crystal  space group  case  method  remark  result
low-cristobalite SiO2(101) carrying 4.9 single (Q³) SiOH groups per 100 Å²  -  reaction O-Hf(OiPr)3* → O-HfH(OiPr)2* + Me2C=O (β-hydride elimination; following O-H* + Hf(OiPr)4 → O-Hf(OiPr)3* + iPrOH; the grafted Hf is bonded to one O and one OH of the surface), 1.63 nm² cell  transition-state theory on HSE06-D3(BJ)//r2SCAN+rVV10  not checked against measurements; the products lie above the transition state  base-10 logarithm of the rate constant in s⁻¹ for crossing the activation barrier at 100 °C -8.9; base-10 logarithm of the rate constant in s⁻¹ for crossing the activation barrier at 200 °C -4.2; base-10 logarithm of the rate constant in s⁻¹ for crossing the activation barrier at 300 °C -1.2; base-10 logarithm of the rate constant in s⁻¹ for crossing the activation barrier at 400 °C 1.0
alpha-aluminium oxide  R-3c, no. 167  pair made of a N atom occupying an O lattice site and a Cu interstitial, charge -1, spin 1/2, about C1 symmetry, nucleus: O with 4 Al at 1.81 to 2.08 Å and 1 Cu at 2.29 Å, 2.08 Å from the atom with the most spin  DFT-HSE06  this charge is never the stable one  ¹⁷O principal hyperfine coupling constant (smallest in magnitude) -136 MHz; intermediate-magnitude principal value of the ¹⁷O hyperfine tensor -136 MHz; ¹⁷O principal hyperfine coupling constant (largest in magnitude) -176 MHz; core correction A1c to the ¹⁷O Fermi-contact hyperfine coupling 8.79 MHz
the reaction NiCl2* + H* → NiCl* + HCl* on Al-terminated Ni2Al3(10-11)  -  -  harmonic transition-state theory on RPBE//rev-vdW-DF2  the saddle is only one stage's, and another may be higher; DFT didn't follow the whole path  log10 of the forward rate constant in s⁻¹ at 200 °C, per site at unit coverages -7.0; log10 of the forward rate constant in s⁻¹ at 300 °C, per site at unit coverages -3.3; log10 of the forward rate constant in s⁻¹ at 400 °C, per site at unit coverages -0.8; 300 °C reverse rate constant per site at unit coverages, log10(k/s⁻¹) 11.8
pristine Pd(111)  -  surface Pd atom (bonded to 9 Pd, and to Si of the adsorbate; level with the adsorbate-free surface's top heavy atom; one of 2 alike) beside reacted SiH2I2 (split into SiH (on Pd), H (on Pd) and 2 × I (on Pd)), coverage 0.95 per nm²  r2SCAN+rVV10  other products may be lower  d_min(Pd–Pd) 2.70 angstrom; upper end of the Pd–Pd bond-length range 2.87 angstrom; length of the Pd-Si bond to the adsorbed species 2.24 angstrom
single Au adatom on uncoated RuO2(110)  -  unreacted with the surface  RPBE  the same calculation in r2SCAN+rVV10 missed its lab check; the slab's magnetism may be an artefact  energy released on adsorbing a free atom from vacuum (positive if exothermic) 1.15 eV
amorphous InGaZnO4 of low density (5.24 g/cm³)  -  Ga atom (bonded to 4 O; to 5 O without the defect; 2.35 Å from the defect) at an O vacancy (charge +2; the missing O was bonded to 1 In, 1 Ga and 1 Zn; nearest metals Ga at 2.4 Å, In at 2.5 Å, Zn at 2.6 Å, Ga at 2.8 Å and Zn at 3.3 Å)  HSE06 on r2SCAN geometries  such values missed their lab check; a learned potential made the glass  ⁷¹Ga QCC (C_Q) 14.5 MHz
diffusion of the Ge interstitial or interstitialcy along the Σ5 (001) twist grain boundary in diamond-cubic Si  -  charge 0  DFT-PBEsol  not checked against measurements  migration energy along [310] 1.33 eV; migration energy along [-130] 1.51 eV; lowest-direction migration energy relative to bulk 0.82 eV; migration barrier in the easiest direction minus the bulk's, plus the segregation energy -0.55 eV
near-interface interstitial H atom in the pseudomorphic In0.5Ga0.5P-on-GaAs(001) stack  -  0.4 Å into the GaAs from interface 1, bonded to 1 P at charge +1, bonded to 1 Ga at charge -1  DFT-HSE06  one site in one model; its depth differs with its charge; this method missed its lab check  spacing of the (q/q−1) and (q+1/q) charge transition levels, U_eff = ε(q/q−1) − ε(q+1/q), at q = 0 -0.69 eV
pristine TiN(100)  -  C atom (in C12H29N3Ta; bonded to N and 3 C) of the adsorbed product of the step Ta(NtBu)(NEt2)3 → Ta(NtBu)(NEt2)2* + NEt2*, coverage 0.86 per nm²  r2SCAN ΔSCF on r2SCAN+rVV10 geometries  not checked against measurements; the product may have lower forms; the hole is probably overscreened in this small cell  core-level C 1s binding-energy shift (relative to C bonded to N and 3 C in gaseous Ta(NtBu)(NEt2)3, after adding the adsorbate-free surface's work function) -0.98 eV; final-state (screening) part of the C 1s shift (relative to C bonded to N and 3 C in gaseous Ta(NtBu)(NEt2)3, after adding the adsorbate-free surface's work function) -1.64 eV
fluorine-passivated Ge(100)-2×1 surface with one fluorine atom on each dimer atom  -  etch step (*Ge)2GeF2 + Br2(g) → (*Ge)GeBrF2 + *GeBr (Br2 breaking the Ge-Ge back bond; once the site has reacted with 1 F2), 1.28 nm² cell  rev-vdW-DF2//r2SCAN+rVV10  not checked against measurements  adsorption energy of the pre-reaction complex (negative if exothermic) -0.24 eV; reaction energy from separated reactants to product -1.16 eV; energy change on forming the product from the separated reactants at the most favourable site identified -1.53 eV
interstitial O in amorphous In-Zn oxide (In:Zn = 1:1)  -  at a site where it rests at charge 0 as a peroxide ion, with O bonded to In at 2.19 Å, In at 2.23 Å, In at 2.30 Å, and O bonded to Zn at 1.99 Å, In at 2.27 Å  DFT-HSE06  a learned potential made the glass; not checked against measurements, and a related check on crystals missed; a single hole may be bound too weakly; one site in one model; includes a lasting rearrangement of the glass  (−/2−) charge transition level above the VBM 0.63 eV
third activated complex of the reaction in which H3PO4 splits the silicon–nitrogen bond of SiF3-N(CH3)2 (a cluster mimicking SiCN) in aqueous solution  -  3 further explicit waters, etchant at 1 mol/L, associative path; at this point: H transfer  ωB97M-V/SMD//B3LYP-D4  -  Si–N(leaving group) Wiberg bond index 0.45; net atomic charge of the silicon centre from intrinsic atomic orbitals 1.91 e; leaving N atom charge (IAO) -0.47 e